the gas-phase reaction Ti(OiPr)4 + H2O → Ti(OH)(OiPr)3 + iPrOH by r²SCAN-D4//PBE0-D3(BJ) (remark: not checked against measurements) -> reaction enthalpy at 298 K 15.8 kJ/mol
zinc-blende GaAs (F-43m), N on As's site next to a vacancy of Ga, charge -3, atom: Ga with 1 N at 1.92 Å and 3 As at 2.51 to 2.53 Å, 1.9 Å from the defect by r²SCAN ΔSCF (remark: such values missed their lab check, which had only other elements; one k-point can split like atoms by about 0.3 eV) -> core-level Ga 2p binding-energy shift (relative to the perfect crystal) -0.66 eV, initial-state part of the Ga 2p shift (relative to the perfect crystal) -0.82 eV, final-state (screening) part of the Ga 2p shift (relative to the perfect crystal) 0.16 eV
the reaction Ni(iPr-amd)2* + H* → Ni(iPr-amd)* + HiPr-amd* on Ni-terminated δ-Ni2Si(100) (axes b < a < c), HiPr-amd: N,N'-diisopropylacetamidine, iPr-amd: N,N'-diisopropylacetamidinate by harmonic transition-state theory on r²SCAN+rVV10//rev-vdW-DF2 (remark: the same calculation in rev-vdW-DF2 missed its lab check on barriers; only an estimate, as no saddle converged) -> log10 of the forward rate constant in s⁻¹ (200 °C, per site at unit coverages) -0.6, log10 of the forward rate constant in s⁻¹ (300 °C, per site at unit coverages) 1.9, log10 of the forward rate constant in s⁻¹ (400 °C, per site at unit coverages) 3.7, log10 of the backward rate constant in s⁻¹ (300 °C, per site at unit coverages) -13.2
two-Si-backed N dangling-bond trap near the Si₃N₄-on-Si(001) interface, 3.1 Å into the amorphous Si3N4 from interface 1, total charge 0, reaction: N• + H2 → N-H + H by HSE06 (remark: one path at one site in one model; the products have a lower arrangement; not checked against measurements) -> reverse barrier 0.63 eV
wurtzite zinc monoxide, pair made of magnesium incorporated on the zinc sublattice and the zinc vacancy, charge +1, spin 3/2, about Cs symmetry, nucleus: O with 3 Zn at 2.01 to 2.02 Å, 3.63 Å from the atom with the most spin by DD-PBE0 on HSE06 geometries -> isotropic ¹⁷O hyperfine coupling a -16.9 MHz, axial ¹⁷O hyperfine coupling b (A∥ = a + 2b) -40.5 MHz, quadrupole coupling eQVzz/h of ¹⁷O -12.8 MHz, net spin on the atom (in its Voronoi cell) 0.826 electrons
solid Rh4F20, molecular crystal, space group P21/c, 2 formula units per primitive cell by r²SCAN-D4//rev-vdW-DF2 (remark: the same calculation in rev-vdW-DF2 missed its lab check on differences between like compounds; melting and decomposition are ignored; the crystal's vibrations may need more k-points; a free molecule has an imaginary mode; a free molecule's electronic state is unsure) -> log10 of the vapor pressure in Pa (25 °C) -3.9, log10 of the vapor pressure in Pa (50 °C) -2.2, log10 of the vapor pressure in Pa (100 °C) 0.5, log10 of the vapor pressure in Pa (150 °C) 2.6, sublimation temperature at a vapor pressure of 1 Torr 411 K
regular-density glassy SiO₂ (structure created by bond switching), one Ar atom, energetically preferred site in one glass model, centered 3.12 Å from the nearest atom of the unperturbed network, closest approach Ar–O at 3.16 Å by PBE0-D3(BJ) on r²SCAN+rVV10 geometries (remark: not checked against measurements; the glass is a bond-switching model) -> solution energy (from the free gas, negative if bound) -0.19 eV
interstitial Cl in amorphous In-Zn oxide (In:Zn = 2:1), charge -1, as a chloride ion, with Cl bonded to Zn at 2.60 Å, In at 2.62 Å, In at 2.86 Å by r2SCAN (remark: a learned potential made the glass) -> highest harmonic wavenumber of the defect's atoms, with the host held 223 cm-1, Bader charge of that Cl -0.70 e
dissociation of adsorbed SiH₃F into adsorbed SiH₂F and H on Mo(111) by rev-vdW-DF2 (remark: not checked against measurements) -> reaction energy (each species adsorbed separately) -1.56 eV
amorphous HfO2 with 6.7 OH per nm², reaction O-[C3H9Si]* + Hf(OtBu)4 → O-Hf(OtBu)3* + [C3H9Si]OtBu (Hf(OtBu)4 = tetrakis(tert-butoxo)hafnium) at a full inhibitor layer of (dimethylamino)trimethylsilane (bound by SiMe3(NMe2) + H* → SiC3H9* + C2H7N; 2.5 per nm²), less one molecule per cell,, 1.19 nm² cell by optB88-vdW//r²SCAN+rVV10 (remark: not checked against measurements; an unconfirmed saddle; crowded by its periodic images; one patch of a glass that a learned potential made) -> activation barrier (from the adsorbed state) 1.96 eV
Al₃Li with an amorphous structure, from a melt-quench simulation by PBEsol (remark: a learned potential made the glass) -> density 2.14 g/cm³, volume change from the Pm-3m crystal with as many atoms (uncertain by 0.5 points or more) 6.7 %
pseudomorphic Ti film on Al(110) by r²SCAN+rVV10 in VASP (remark: this method missed its lab check on wetting) -> binding energy per atom of the first monolayer against free atoms (positive if bound) 4.56 eV, energy per atom to bury the first monolayer under the substrate's top layer -1.09 eV
missing O atom near the interface of Al₂O₃ on In₀.₅Ga₀.₅As(001) terminated by cations, 5.8 Å into the amorphous Al2O3 from interface 2, the lower cation-terminated (001) face of In0.5Ga0.5As against Al2O3, at a site bonded to 3 Al by HSE06 (remark: one site in one model; one charge is only metastable; a nearby site is lower; a lower state of another sort isn't counted; not converged with the cell's size; a lower structure may be missing; this method missed its lab check; includes rebonding) -> mass-weighted displacement ΔQ between the charge states (+2/+1) 12.7 amu^½ Å
amorphous mixed oxide of indium, gallium and zinc in the atomic proportions 5:1:6, In atom (with a share of the trapped electrons; neighbours O at 2.15, 2.21, 2.24 and 2.26 Å; nearest metal Zn at 2.72 Å; 4.64 Å from the defect) at an O vacancy holding one H (charge -1; as H on metal; the missing O was bonded to 1 In, 1 Ga and 2 Zn; nearest metals Zn at 1.9 Å, Ga at 1.9 Å, In at 2.2 Å, Zn at 2.3 Å and Zn at 3.4 Å) by r2SCAN (remark: not checked against measurements; a learned potential made the glass; it may ionize in a larger cell; metals trap two of the electrons, and in HSE06 such forms are almost never as stable as charge +1; without the cell's charged background, about 0.2 eV higher per unit of positive charge; with the core hole its sign may differ) -> initial-state In 1s binding-energy shift (relative to its element's mean in the defect-free film) 0.23 eV, initial-state In 1s binding-energy shift (relative to the same atom without the defect) 0.19 eV
*SiH₃Cl → *SiH₂Cl + *H on NbSi₂(101̄2) (Si-terminated) by rev-vdW-DF2 (remark: this method missed its lab check) -> activation barrier from the adsorbed reactant 0.02 eV, energy of the transition state relative to the gas-phase reactant -0.98 eV
gas-phase dissociative electron attachment e⁻ + SiH3(dmae) → SiH2(dmae)⁻ + H, dmae: 2-dimethylaminoethoxo by r²SCAN-D4//ωB97X-D3(BJ) (remark: not checked against measurements) -> thermochemical threshold energy at 0 K 2.61 eV
tetragonal HfSiO₄ (hafnium(IV) silicate) (I4₁/amd), oxygen vacancy, charge -1, spin 1/2, about Cs symmetry, nucleus: O with 1 Si at 1.63 Å and 2 Hf at 2.11 to 2.22 Å, 2.22 Å from the atom with the most spin by PBEsol on HSE06 geometries (remark: this charge is never the stable one) -> isotropic ¹⁷O hyperfine coupling a -9.57 MHz, axial ¹⁷O hyperfine coupling b (A∥ = a + 2b) -2.16 MHz, quadrupole coupling eQVzz/h of ¹⁷O -3.13 MHz, net spin on the atom (in its Voronoi cell) 0.058 electrons
clean W(110) surface, tetrakis(dimethylamido)hafnium adsorbed on a full inhibitor layer of methanethiol (bound by MeSH → CH3S* + ½ H2; 8.1 per nm²), supercell area of 1.48 nm² by r²SCAN+rVV10 (remark: not checked against measurements) -> molecular adsorption energy (negative if bound) -0.80 eV
the gas-phase dissociative ionization e⁻ + TaCl4(OCH2CF3) → TaCl3(OCH2CF3) + Cl⁺ + 2 e⁻ by ωB97M-V//ωB97X-D3(BJ) (remark: not checked against measurements) -> thermochemical threshold energy at 0 K 16.76 eV
amorphous InGaZnO4 of low density (5.53 g/cm³), Ga atom (bonded to 4 O; 3.44 Å from the defect) at interstitial H (charge -1; as a hydroxyl; nearest metals In at 2.5 Å, In at 2.7 Å, Ga at 2.9 Å, In at 3.0 Å and Ga at 3.0 Å) by r2SCAN (remark: not checked against measurements; a learned potential made the glass; it may ionize in a larger cell; metals trap two of the electrons, and in HSE06 such forms are almost never as stable as charge +1; without the cell's charged background, about 0.2 eV higher per unit of positive charge; with the core hole its sign may differ) -> initial-state Ga 1s binding-energy shift (relative to its element's mean in the defect-free film) 0.01 eV, initial-state Ga 1s binding-energy shift (relative to the same atom without the defect) -0.23 eV
an isolated pair of neutral O and Ta atoms, lowest electronic state found, head-on collision, by centre-of-mass energy by scalar-relativistic LDA (remark: not checked against measurements) -> distance of closest approach (at 300 eV) 0.672 Å, distance of closest approach (at 1000 eV) 0.4744 Å, distance of closest approach (at 3000 eV) 0.323 Å
the gas-phase dissociative ionization e⁻ + MoF2Cl2 → MoFCl2 + F⁺ + 2 e⁻ by r²SCAN-D4//ωB97X-D3(BJ) (remark: not checked against measurements) -> thermochemical threshold energy at 0 K 22.35 eV
amorphous mixed oxide of indium, gallium and zinc in the atomic proportions 5:1:3, Zn atom (bonded to 4 O at 1.86 to 2.23 Å), defect-free, melt-quenched sample 4 by LAK on r²SCAN geometries (remark: such values missed their lab check; a learned potential made the glass) -> quadrupole coupling C_Q of ⁶⁷Zn 38.6 MHz
CaHg3 (P63/mmc), r2SCAN structure by r²SCAN + Boltzmann transport with a constant mean free path (remark: this method missed its lab check; a component's sign depends on the scattering that is assumed) -> ordinary weak-field Hall coefficient at 295 K (negative if electron-like) (field along a) -2.67 ×10⁻¹⁰ m³/C, ordinary weak-field Hall coefficient at 295 K (negative if electron-like) (field along c) 0.496 ×10⁻¹⁰ m³/C, ordinary weak-field Hall coefficient at 295 K (negative if electron-like) (averaged over directions) -1.62 ×10⁻¹⁰ m³/C